Relaxed structures from a DFT study of a Si vacancy near the interface of SiO2 on relaxed Si0.5Ge0.5(001)

They can include metastable forms and reference structures, such as a clean host or a free molecule. Learned potentials proposed many of the starting structures, and made any amorphous part.

A periodic cell (Ge47H4O72Si88, charge +2), relaxed in r2SCAN:
211
Lattice="11.1006 0 0 0 11.1006 0 0.0499 0.6202 30.3851" pbc="T T T"
O 10.524 5.447 0.072
Ge 6.564 1.115 0.396
Ge 1.735 7.309 0.437
Si 1.682 0.387 0.544
O 4.984 9.337 0.535
Si 10.414 10.413 0.636
Si 4.75 4.855 0.688
Si 6.638 6.409 0.664
Si 9.54 4.446 0.86
Si 5.786 8.42 1.641
Si 8.437 0.212 1.781
Ge 5.693 2.954 1.81
Si 2.921 5.798 1.864
Ge 0.159 8.558 1.88
Ge 10.987 3.098 2.145
O 1.982 0.19 2.179
Si 8.22 5.732 2.272
Si 7.128 9.809 3.109
Si 1.556 4.404 3.246
Ge 4.265 7.272 3.208
Si 1.415 10.08 3.246
Ge 9.777 7.211 3.318
Ge 9.616 1.57 3.385
Ge 4.41 1.837 3.501
Si 6.95 4.252 3.517
Si 2.885 8.71 4.582
Ge 5.661 11.164 4.571
Ge 11.08 0.159 4.741
Ge 0.057 5.741 4.673
Ge 5.519 5.762 4.717
Si 8.389 8.574 4.697
Si 2.805 3.056 4.751
Si 8.364 3.005 4.859
Ge 1.504 7.231 5.994
Ge 6.984 1.539 6.122
Ge 1.439 1.59 6.086
Si 9.775 4.39 6.131
Ge 7.029 7.136 6.07
Si 4.219 9.934 6.072
Si 9.698 9.908 6.138
Si 4.157 4.421 6.154
Si 2.837 0.184 7.458
Ge 0.065 3.012 7.509
Ge 5.572 3.01 7.495
Si 8.373 5.738 7.49
Si 2.781 5.793 7.479
Ge 0.046 8.552 7.48
Ge 5.609 8.562 7.47
Si 8.346 11.244 7.529
Ge 4.158 1.584 8.892
Ge 9.727 1.586 8.874
Si 1.45 4.4 8.88
Si 7.018 4.362 8.876
Ge 9.726 7.137 8.889
Ge 4.18 7.158 8.867
Si 1.479 9.918 8.866
Si 6.986 9.91 8.903
Si 2.811 3.029 10.259
Si 8.374 2.992 10.263
Ge 0.017 5.702 10.287
Ge 5.577 5.722 10.256
Si 2.817 8.545 10.272
Si 8.339 8.549 10.266
Ge 0.055 11.27 10.274
Ge 5.588 11.281 10.296
Si 9.706 9.899 11.628
Ge 1.463 1.627 11.678
Ge 7.023 1.612 11.685
Si 9.711 4.33 11.677
Si 4.166 4.369 11.656
Ge 1.451 7.104 11.662
Ge 6.977 7.139 11.667
Si 4.178 9.902 11.66
Si 8.328 5.692 13.022
Ge 11.077 8.499 12.995
Si 2.843 11.28 13.025
Si 8.387 11.264 13.047
Ge 0.035 3.019 13.11
Ge 5.61 3.072 13.054
Si 2.785 5.667 13.078
Ge 5.543 8.53 13.088
Si 1.395 9.895 14.281
Ge 4.259 1.6 14.41
Ge 9.709 7.018 14.422
Si 7.038 9.875 14.409
Ge 9.716 1.586 14.481
Si 6.956 4.471 14.504
Ge 4.083 7.101 14.478
Si 1.452 4.341 14.562
Si 2.624 8.525 15.743
Si 8.329 3.053 15.802
Si 8.373 8.48 15.772
Ge 0.077 11.215 15.791
Ge 5.717 11.272 15.804
Si 2.812 2.868 15.878
Ge 0.053 5.754 15.983
Ge 5.534 5.845 15.962
Ge 3.767 10.26 16.858
Si 2.016 0.842 16.978
Si 10.18 9.4 16.972
Si 0.838 7.76 17.141
Si 7.141 1.586 17.165
Si 4.229 4.246 17.206
Ge 9.823 4.154 17.341
Si 6.95 7.337 17.299
H 10.816 3.07 17.78
O 8.375 0.913 18.038
O 7.681 6.218 18.211
O 3.326 5.09 18.329
H 3.976 9.877 18.316
Si 5.474 2.631 18.413
O 6.358 8.436 18.372
O 9.735 9.803 18.506
O 1.846 0.716 18.634
O 4.363 1.495 18.834
O 1.051 7.642 18.79
Si 8.8 5.452 19.086
Si 8.868 10.988 19.191
O 0.905 5.137 19.419
O 2.291 2.989 19.546
Si 2.913 1.519 19.561
Si 2.401 4.568 19.561
O 9.858 6.554 19.646
O 6.028 3.249 19.8
Si 0.362 6.604 19.837
O 7.514 10.369 19.835
Si 6.514 9.1 19.851
O 9.82 0.645 20.275
O 8.054 4.79 20.37
O 5.052 9.573 20.399
Si 6.596 4.295 20.874
O 7.092 8.036 20.947
O 2.979 4.976 21
O 5.537 5.508 21.021
O 3.121 1.027 21.068
O 3.769 7.433 21.265
O 0.755 6.872 21.376
Si 4.107 5.904 21.654
Si 4.27 8.912 21.67
Si 10.362 11.328 21.751
O 10.001 9.755 21.88
O 2.993 9.775 22.135
O 0.848 11.465 22.071
O 6.723 3.515 22.268
Si 2.448 11.301 22.274
Si 6.858 8.044 22.558
O 9.527 1.081 22.837
O 5.398 8.716 22.845
Si 0.463 6.659 22.949
O 6.965 6.532 23.117
Si 9.587 9.005 23.243
O 4.038 5.674 23.261
O 10.327 7.601 23.325
O 7.984 8.901 23.325
O 11.041 5.198 23.412
O 2.956 0.736 23.716
Si 6.365 3.113 23.781
O 1.803 6.955 23.813
O 4.888 2.492 23.948
Si 8.978 1.816 24.158
O 7.374 1.925 24.196
O 9.569 3.295 24.188
Si 3.085 6.211 24.467
O 10.099 9.826 24.503
Si 10.051 4.749 24.611
Si 7.202 5.913 24.597
O 6.516 4.448 24.696
Si 3.931 1.485 24.765
O 8.79 5.739 24.847
O 3.912 7.293 25.335
O 2.629 4.986 25.435
O 9.409 1.037 25.507
O 6.548 6.961 25.658
O 4.802 11.581 25.725
O 3.002 2.379 25.758
Si 10.19 10.765 25.769
O 10.848 4.659 26.028
O 0.664 11.057 26
Si 5.176 7.552 26.305
Si 3.08 3.824 26.465
O 5.244 9.132 26.659
O 4.57 4.166 26.988
Si 4.566 10.568 26.974
O 9.578 10.001 27.069
O 2.965 10.457 27.134
Si 1.489 10.987 27.373
Si 10.646 4.934 27.592
O 4.959 6.719 27.689
O 2.233 3.733 27.85
O 9.144 5.481 27.873
O 1.296 1.308 28.114
Si 5.143 5.165 28.104
O 0.562 6.116 28.087
O 6.688 4.718 28.258
O 0.797 9.884 28.344
O 5.084 11.089 28.448
O 10.901 3.576 28.49
Si 10.294 9.648 28.461
Si 1.219 2.805 28.692
O 10.144 8.121 28.937
Si 7.961 5.394 28.951
Si 0.183 7.036 29.371
H 7.156 2.35 29.496
O 4.406 5.003 29.546
O 7.471 6.828 29.586
O 9.739 10.666 29.59
Si 4.781 11.309 30.04
O 8.504 4.45 30.184
O 3.183 11.677 30.249
O 1.512 2.557 30.315
H 2.801 8.924 30.282

A periodic cell (Ge47H4O72Si88), relaxed in r2SCAN:
211
Lattice="11.1006 0 0 0 11.1006 0 0.0499 0.6202 30.3851" pbc="T T T"
O 1.943 2.06 0.038
O 10.533 5.402 0.097
O 5.24 9.325 0.392
Ge 6.745 1.234 0.458
Ge 1.697 7.338 0.492
Si 4.74 4.848 0.668
Si 6.644 6.377 0.67
Si 9.931 10.353 0.843
Si 9.573 4.359 0.913
Si 2.732 0.977 1.064
Si 5.797 8.377 1.62
Si 2.834 5.718 1.843
O 1.869 10.931 1.85
Ge 10.94 2.694 1.868
Ge 5.729 3.028 1.851
Ge 0.03 8.535 1.884
Si 8.214 0.223 2.048
Si 8.225 5.685 2.253
Ge 4.042 1.759 3.001
Si 1.339 4.277 3.111
Ge 4.184 7.243 3.145
Si 6.91 9.773 3.224
Si 1.324 10.027 3.154
Ge 9.658 7.205 3.331
Ge 9.515 1.628 3.473
Si 6.939 4.268 3.51
Ge 5.391 0.155 4.444
Si 2.784 8.674 4.525
Si 2.729 3.036 4.567
Ge 11.091 5.687 4.59
Ge 11.034 0.171 4.677
Ge 5.46 5.751 4.667
Si 8.296 8.576 4.718
Si 8.253 2.993 4.913
Ge 1.409 7.186 5.933
Ge 6.808 1.498 6.042
Ge 1.403 1.604 6.004
Si 4.047 4.373 6.033
Si 4.096 9.943 6.005
Si 9.697 4.393 6.114
Ge 6.942 7.117 6.061
Si 9.653 9.917 6.097
Si 2.739 0.177 7.418
Si 8.25 0.156 7.445
Ge 5.462 2.993 7.431
Si 2.712 5.758 7.401
Ge 11.084 8.533 7.431
Ge 5.521 8.583 7.408
Ge 0.015 3.006 7.45
Si 8.302 5.728 7.474
Ge 9.652 1.581 8.808
Si 6.928 4.338 8.825
Si 1.389 4.386 8.838
Ge 4.098 7.146 8.796
Si 1.394 9.908 8.83
Si 6.921 9.911 8.849
Ge 4.072 1.58 8.851
Ge 9.656 7.136 8.859
Si 2.742 3.019 10.231
Si 8.308 2.986 10.214
Ge 5.507 5.721 10.201
Ge 11.058 5.696 10.245
Si 2.753 8.537 10.225
Si 8.272 8.551 10.227
Ge 5.523 11.281 10.247
Ge 11.073 11.267 10.228
Ge 1.397 1.609 11.643
Ge 6.966 1.601 11.647
Si 9.651 4.322 11.637
Si 4.109 4.364 11.619
Ge 1.396 7.096 11.627
Ge 6.915 7.129 11.627
Si 4.123 9.893 11.619
Si 9.642 9.895 11.598
Ge 5.561 3.07 13.02
Si 2.738 5.665 13.048
Si 8.276 5.69 12.99
Ge 11.025 8.498 12.961
Si 2.793 11.271 12.995
Si 8.329 11.255 13.021
Ge 11.083 3.013 13.075
Ge 5.494 8.527 13.057
Si 1.351 9.882 14.259
Ge 4.218 1.592 14.384
Ge 9.673 1.573 14.447
Ge 9.662 7.018 14.395
Si 6.99 9.865 14.395
Si 1.41 4.332 14.529
Si 6.912 4.462 14.48
Ge 4.042 7.096 14.457
Si 2.581 8.515 15.732
Si 8.294 3.039 15.774
Si 8.338 8.476 15.768
Ge 0.043 11.21 15.771
Ge 5.686 11.273 15.799
Si 2.776 2.868 15.856
Ge 5.503 5.849 15.95
Ge 11.119 5.754 15.949
Ge 3.729 10.253 16.845
Si 1.981 0.844 16.959
Si 10.157 9.394 16.96
Si 0.803 7.741 17.143
Si 7.132 1.581 17.164
Si 4.206 4.237 17.185
Ge 9.804 4.14 17.294
Si 6.936 7.323 17.308
H 10.804 3.062 17.738
O 8.368 0.931 18.066
O 7.669 6.192 18.212
O 3.32 5.064 18.342
H 3.935 9.866 18.307
Si 5.456 2.628 18.393
O 6.378 8.409 18.424
O 9.73 9.808 18.503
O 1.814 0.737 18.623
O 4.346 1.476 18.782
O 1.012 7.604 18.8
Si 8.79 5.402 19.061
Si 8.876 10.993 19.198
Si 2.917 1.495 19.543
O 0.914 5.101 19.462
O 2.322 2.973 19.624
Si 2.419 4.553 19.59
O 9.842 6.491 19.664
O 5.944 3.235 19.817
Si 0.343 6.563 19.858
Si 6.553 9.087 19.89
O 7.531 10.372 19.856
O 9.833 0.623 20.299
O 8.048 4.704 20.331
O 5.098 9.559 20.454
Si 6.597 4.243 20.88
O 3.174 0.95 21.026
O 3.012 4.994 21.015
O 7.166 8.055 21.001
O 5.586 5.492 21.074
O 3.822 7.428 21.32
O 0.721 6.838 21.404
Si 4.15 5.893 21.689
Si 4.332 8.901 21.733
Si 10.402 11.323 21.769
O 10.045 9.757 21.953
O 0.897 11.448 22.039
O 3.059 9.765 22.211
O 6.754 3.445 22.263
Si 2.494 11.29 22.269
Si 6.945 8.05 22.614
O 9.611 1.099 22.868
O 5.471 8.696 22.898
Si 0.497 6.66 22.997
O 7.092 6.533 23.152
O 4.081 5.648 23.292
Si 9.657 9.029 23.337
O 10.379 7.614 23.4
O 8.049 8.925 23.405
O 11.112 5.214 23.534
O 2.961 0.798 23.689
Si 6.437 3.079 23.8
O 1.872 6.981 23.793
O 4.967 2.452 23.99
Si 9.07 1.82 24.203
O 7.462 1.906 24.229
O 9.627 3.311 24.223
Si 3.13 6.224 24.484
Si 7.286 5.903 24.637
O 10.211 9.846 24.587
O 6.605 4.433 24.679
Si 10.128 4.735 24.732
Si 3.935 1.493 24.779
O 8.864 5.73 24.953
O 3.966 7.314 25.326
O 9.541 1.056 25.544
O 2.649 5.025 25.462
O 3.024 2.428 25.739
O 6.59 6.953 25.666
O 4.714 11.528 25.733
Si 10.3 10.78 25.872
O 10.915 4.562 26.143
O 0.765 11.047 26.183
Si 5.22 7.552 26.32
Si 3.143 3.858 26.475
O 5.278 9.13 26.669
O 4.66 4.193 26.918
Si 4.602 10.558 27.038
O 9.622 10.046 27.149
O 3.024 10.405 27.386
Si 1.555 11.008 27.596
Si 10.759 4.881 27.722
O 4.991 6.715 27.687
O 2.366 3.777 27.886
O 9.239 5.407 27.941
Si 5.213 5.157 28.088
O 0.619 6.135 28.136
O 6.765 4.733 28.2
O 1.487 1.363 28.255
O 5.309 11.153 28.382
Si 10.247 9.675 28.591
O 0.735 10.019 28.585
O 11.116 3.583 28.677
Si 1.472 2.844 28.864
Si 8.009 5.388 28.979
O 10.151 8.113 28.951
Si 0.185 7.031 29.432
O 4.468 4.959 29.508
H 7.597 2.329 29.642
O 7.482 6.825 29.575
O 9.491 10.59 29.702
Si 5.191 11.376 30.004
O 8.491 4.451 30.215
O 3.706 0.841 30.341
H 2.745 8.998 30.381

A periodic cell (Ge47H4O72Si88, charge -1, net moment 1 μB), relaxed in r2SCAN:
211
Lattice="11.1006 0 0 0 11.1006 0 0.0499 0.6202 30.3851" pbc="T T T"
O 2.907 0.097 0.054
O 10.396 5.583 0.148
Si 1.358 0.691 0.351
Ge 6.424 1.112 0.513
Ge 1.738 7.312 0.556
O 4.796 9.354 0.666
Si 4.736 4.773 0.785
Si 6.619 6.364 0.775
Si 10.389 10.413 0.835
Si 9.588 4.374 0.879
O 1.393 1.846 1.491
Si 5.694 8.419 1.718
Si 8.364 0.193 1.891
Si 2.904 5.746 1.946
Ge 5.455 2.82 2.021
Ge 0.065 2.959 2.113
Ge 0.299 8.642 2.077
Si 8.228 5.593 2.335
Si 7.048 9.793 3.207
Ge 3.847 1.293 3.272
Ge 4.246 7.205 3.306
Ge 9.787 7.169 3.333
Ge 9.635 1.575 3.424
Si 1.526 4.391 3.374
Si 1.723 10.1 3.414
Si 6.893 4.126 3.539
Ge 5.572 0.105 4.603
Ge 0.044 0.119 4.732
Si 2.822 2.932 4.731
Ge 0.058 5.724 4.74
Si 8.384 8.521 4.713
Ge 5.529 5.669 4.763
Si 2.886 8.577 4.767
Si 8.355 2.937 4.899
Ge 6.97 1.457 6.139
Ge 1.418 1.584 6.133
Ge 1.495 7.133 6.117
Ge 7.019 7.089 6.098
Si 4.252 9.888 6.139
Si 9.72 9.877 6.13
Si 4.126 4.309 6.153
Si 9.752 4.354 6.163
Ge 5.585 2.948 7.504
Si 2.788 5.683 7.529
Si 8.366 5.699 7.52
Ge 0.052 8.528 7.513
Ge 5.624 8.516 7.52
Si 2.824 11.247 7.482
Si 8.358 11.204 7.535
Ge 0.041 2.98 7.55
Ge 9.716 1.542 8.906
Ge 4.155 1.555 8.907
Si 1.44 4.34 8.932
Si 7.007 4.317 8.896
Ge 4.174 7.101 8.886
Ge 9.718 7.113 8.91
Si 1.472 9.893 8.9
Si 7.007 9.871 8.93
Si 2.813 2.982 10.295
Si 8.372 2.961 10.286
Ge 5.576 5.681 10.276
Ge 11.111 5.679 10.306
Si 2.821 8.512 10.285
Si 8.348 8.519 10.299
Ge 0.055 11.247 10.304
Ge 5.591 11.251 10.3
Ge 1.465 1.593 11.707
Ge 7.014 1.584 11.7
Si 4.163 4.341 11.68
Si 9.708 4.307 11.7
Ge 1.45 7.081 11.672
Ge 6.977 7.101 11.681
Si 4.181 9.879 11.67
Si 9.707 9.88 11.656
Si 8.323 5.667 13.05
Ge 11.09 8.486 13.005
Si 2.855 11.264 13.045
Ge 0.047 3.004 13.129
Ge 5.61 3.047 13.073
Si 2.78 5.649 13.09
Ge 5.551 8.506 13.087
Si 8.383 11.25 13.066
Si 1.399 9.892 14.289
Ge 4.263 1.587 14.441
Ge 9.722 7.008 14.419
Si 7.034 9.852 14.415
Ge 9.714 1.583 14.491
Si 6.943 4.442 14.531
Ge 4.078 7.096 14.472
Si 1.463 4.324 14.585
Si 2.631 8.527 15.74
Si 8.325 3.031 15.832
Si 8.398 8.477 15.765
Ge 0.089 11.226 15.796
Ge 5.713 11.236 15.82
Si 2.836 2.874 15.922
Ge 0.058 5.747 15.982
Ge 5.507 5.838 15.966
Ge 3.746 10.263 16.883
Si 2.013 0.86 17.004
Si 10.193 9.417 16.973
Si 0.84 7.767 17.1
Si 7.122 1.551 17.166
Si 6.944 7.336 17.232
Si 4.218 4.279 17.283
Ge 9.808 4.18 17.354
H 10.79 3.115 17.862
O 8.319 0.9 18.121
O 7.629 6.245 18.219
O 6.342 8.492 18.254
H 3.93 9.888 18.345
Si 5.504 2.645 18.427
O 3.249 5.077 18.399
O 9.798 9.844 18.525
O 1.832 0.76 18.67
O 1.07 7.678 18.752
O 4.323 1.594 18.876
Si 8.788 5.516 19.069
Si 8.889 10.978 19.234
O 0.831 5.22 19.544
Si 2.88 1.573 19.602
Si 2.314 4.604 19.64
O 9.819 6.667 19.598
O 2.196 3.02 19.682
O 6.27 3.073 19.799
Si 0.318 6.732 19.829
Si 6.505 9.06 19.761
O 7.586 10.256 19.891
O 9.819 0.668 20.327
O 5.064 9.588 20.316
O 8.077 4.866 20.382
O 6.954 7.857 20.773
Si 6.682 4.2 20.863
O 5.451 5.246 20.935
O 3.158 1.037 21.089
O 2.871 5.059 21.075
O 0.651 7.224 21.33
O 3.94 7.392 21.257
Si 4.343 8.914 21.613
Si 4.139 5.839 21.658
Si 10.409 11.441 21.81
O 3.042 9.733 22.078
O 9.866 9.954 22.078
O 0.914 11.392 22.05
O 6.924 3.479 22.276
Si 2.513 11.259 22.271
Si 6.805 7.861 22.389
O 5.517 8.802 22.755
O 9.804 1.375 22.883
Si 0.529 6.954 22.918
O 6.619 6.385 23.001
O 8.139 8.345 23.071
O 10.907 5.533 23.19
O 4.093 5.624 23.263
Si 9.509 9.069 23.361
O 1.954 7.015 23.649
O 10.726 8.073 23.638
O 3.047 0.642 23.722
O 5.214 2.126 23.784
Si 6.537 3.039 23.776
Si 9.329 2.014 24.289
O 7.726 2.119 24.341
O 9.99 3.463 24.41
Si 3.156 6.278 24.418
Si 10.073 5.056 24.492
O 8.619 5.741 24.542
Si 7.021 5.868 24.492
Si 4.084 1.428 24.703
O 6.377 4.388 24.674
O 9.188 9.928 24.666
O 3.954 7.384 25.278
O 3.248 2.599 25.408
O 2.644 5.12 25.408
O 9.773 1.15 25.575
O 6.509 6.953 25.584
O 0.465 10.308 25.747
O 10.84 5.488 25.84
Si 9.98 10.674 25.827
O 4.781 11.607 25.853
Si 3.17 3.904 26.332
Si 5.186 7.584 26.312
O 5.274 9.156 26.701
O 2.863 10.243 26.848
O 1.22 1.329 26.969
O 4.588 4.245 26.999
Si 4.449 10.522 27.033
Si 1.385 10.822 26.986
O 9.441 10.18 27.265
Si 10.601 5.141 27.399
O 10.74 3.527 27.61
O 2.184 3.642 27.565
O 4.97 6.748 27.679
O 9.112 5.629 27.819
Si 0.971 2.636 27.894
Si 5.167 5.203 28.157
O 6.716 4.758 28.255
O 0.593 5.978 28.26
O 0.752 10.238 28.358
Si 10.311 9.742 28.565
O 4.708 11.032 28.56
O 10.345 8.152 28.778
Si 7.995 5.422 28.973
O 0.948 2.135 29.4
Si 0.222 7.028 29.46
H 7.006 2.315 29.584
O 4.426 5.03 29.578
O 7.455 6.802 29.672
O 9.706 10.518 29.82
O 8.63 4.407 30.087
Si 4.539 11.344 30.198
H 2.819 8.841 30.284

A periodic cell (Ge47H4O72Si88, charge -1, net moment 1 μB), relaxed in r2SCAN:
211
Lattice="11.1006 0 0 0 11.1006 0 0.0499 0.6202 30.3851" pbc="T T T"
H 2.645 8.393 0.013
O 3.645 0.143 0.05
O 10.493 5.425 0.094
O 5.289 9.281 0.364
Ge 6.739 1.218 0.47
Ge 1.67 7.329 0.507
Si 4.733 4.854 0.693
Si 6.668 6.357 0.71
Si 9.894 10.253 0.76
Si 9.633 4.34 0.981
Si 2.673 0.963 1.082
Si 5.831 8.376 1.631
O 1.807 10.902 1.843
Ge 0.043 2.756 1.865
Ge 5.702 3.01 1.858
Si 2.832 5.74 1.876
Ge 11.063 8.491 1.882
Si 8.261 0.211 2.018
Si 8.234 5.653 2.284
Ge 3.988 1.764 3.008
Si 1.269 10 3.141
Si 1.313 4.361 3.191
Ge 4.192 7.266 3.151
Si 6.917 9.822 3.221
Ge 9.585 1.69 3.386
Ge 9.636 7.194 3.37
Si 6.916 4.251 3.521
Ge 5.37 0.172 4.447
Si 2.765 8.683 4.527
Si 2.714 3.071 4.586
Ge 11.014 0.193 4.657
Ge 11.086 5.739 4.661
Ge 5.453 5.755 4.673
Si 8.28 8.602 4.721
Si 8.272 2.971 4.877
Ge 6.813 1.514 6.032
Ge 1.392 1.61 6.001
Ge 1.399 7.222 5.977
Si 4.08 9.961 6.004
Si 4.043 4.388 6.052
Si 9.683 4.392 6.115
Ge 6.934 7.132 6.062
Si 9.643 9.945 6.095
Si 2.729 0.193 7.424
Si 8.239 0.17 7.449
Ge 5.473 3.007 7.431
Si 2.703 5.774 7.417
Ge 5.507 8.594 7.406
Ge 11.105 3.01 7.451
Si 8.293 5.735 7.474
Ge 11.077 8.578 7.45
Ge 4.075 1.598 8.848
Ge 9.643 1.592 8.815
Si 1.379 4.393 8.841
Si 6.923 4.353 8.834
Ge 4.092 7.162 8.806
Si 1.387 9.935 8.848
Si 6.911 9.919 8.848
Ge 9.651 7.151 8.853
Si 2.739 3.031 10.233
Si 8.305 3 10.22
Ge 5.501 5.734 10.207
Ge 11.051 5.71 10.244
Si 2.746 8.553 10.233
Si 8.265 8.561 10.227
Ge 5.517 11.293 10.246
Ge 11.065 11.288 10.242
Ge 1.395 1.625 11.649
Ge 6.962 1.611 11.647
Si 9.648 4.336 11.64
Si 4.103 4.377 11.622
Ge 1.391 7.106 11.629
Ge 6.912 7.14 11.63
Si 4.119 9.908 11.624
Si 9.636 9.906 11.6
Ge 5.557 3.081 13.021
Si 8.272 5.701 12.993
Ge 11.021 8.509 12.962
Si 2.788 11.284 12.999
Si 8.324 11.266 13.023
Ge 11.083 3.029 13.079
Si 2.735 5.676 13.053
Ge 5.492 8.539 13.058
Si 1.348 9.891 14.261
Ge 4.214 1.605 14.388
Ge 9.671 1.584 14.447
Ge 9.661 7.028 14.395
Si 6.987 9.875 14.396
Si 1.408 4.344 14.534
Si 6.908 4.471 14.481
Ge 4.041 7.107 14.459
Si 2.579 8.524 15.735
Si 8.29 3.049 15.775
Si 8.337 8.486 15.766
Ge 0.04 11.221 15.772
Ge 5.681 11.282 15.799
Si 2.774 2.88 15.863
Ge 11.117 5.766 15.951
Ge 5.503 5.86 15.954
Ge 3.725 10.263 16.848
Si 1.978 0.855 16.96
Si 10.157 9.4 16.956
Si 0.802 7.749 17.143
Si 7.129 1.586 17.159
Si 4.209 4.246 17.189
Ge 9.8 4.153 17.295
Si 6.939 7.336 17.307
H 10.796 3.076 17.749
O 8.366 0.932 18.06
O 7.675 6.22 18.229
H 3.928 9.878 18.311
Si 5.46 2.634 18.39
O 3.333 5.066 18.362
O 6.373 8.428 18.416
O 9.727 9.807 18.502
O 1.812 0.747 18.627
O 4.345 1.487 18.782
O 1.013 7.613 18.803
Si 8.795 5.414 19.065
Si 8.879 10.997 19.191
Si 2.919 1.5 19.545
O 0.923 5.108 19.469
O 2.321 2.975 19.644
Si 2.426 4.555 19.604
O 9.85 6.493 19.683
O 5.949 3.235 19.817
Si 0.353 6.571 19.863
Si 6.556 9.097 19.884
O 7.538 10.379 19.862
O 9.846 0.634 20.279
O 8.052 4.708 20.331
O 5.104 9.574 20.455
Si 6.605 4.238 20.883
O 3.183 0.944 21.023
O 3.016 4.994 21.031
O 7.162 8.05 20.984
O 5.591 5.484 21.083
O 3.833 7.431 21.294
O 0.747 6.849 21.405
Si 4.157 5.9 21.69
Si 4.338 8.901 21.725
Si 10.411 11.32 21.747
O 10.045 9.752 21.908
O 0.904 11.438 22.027
O 3.066 9.762 22.211
O 6.774 3.43 22.259
Si 2.501 11.288 22.267
Si 6.95 8.04 22.599
O 9.617 1.094 22.843
O 5.475 8.682 22.889
Si 0.52 6.678 23
O 7.111 6.525 23.135
O 4.094 5.684 23.295
Si 9.659 9.032 23.299
O 10.381 7.617 23.378
O 8.053 8.926 23.375
O 0.05 5.232 23.545
O 2.964 0.804 23.684
Si 6.463 3.065 23.798
O 1.89 7.023 23.796
O 5.006 2.408 23.979
Si 9.11 1.825 24.188
O 7.502 1.91 24.239
O 9.665 3.317 24.17
Si 3.147 6.263 24.493
O 10.218 9.87 24.526
Si 7.301 5.898 24.625
O 6.614 4.429 24.665
Si 10.151 4.731 24.725
Si 3.942 1.492 24.78
O 8.879 5.72 24.933
O 3.992 7.339 25.34
O 9.61 1.071 25.522
O 2.664 5.063 25.459
O 6.612 6.958 25.643
O 3.05 2.479 25.694
Si 10.324 10.764 25.839
O 4.669 11.518 25.757
O 10.914 4.538 26.138
O 0.795 10.973 26.147
Si 5.258 7.561 26.33
Si 3.168 3.891 26.464
O 5.323 9.139 26.673
O 4.68 4.227 26.922
O 9.614 10.019 27.084
Si 4.585 10.535 27.061
O 3.011 10.293 27.387
Si 1.56 10.955 27.579
Si 10.761 4.816 27.731
O 5.056 6.723 27.695
O 2.372 3.791 27.853
O 9.238 5.322 27.963
O 1.582 1.345 28.141
Si 5.236 5.163 28.121
O 0.639 6.048 28.156
O 6.77 4.692 28.278
O 5.257 11.165 28.4
Si 10.202 9.623 28.542
O 11.126 3.489 28.63
O 0.673 10.059 28.59
Si 1.509 2.803 28.807
O 10.19 8.044 28.814
Si 8.039 5.327 29.049
Si 0.193 6.994 29.416
O 4.446 5 29.518
H 7.528 2.331 29.622
O 7.516 6.777 29.618
O 9.348 10.419 29.656
Si 5.178 11.357 30.037
O 2.065 2.633 30.326
O 8.544 4.399 30.28
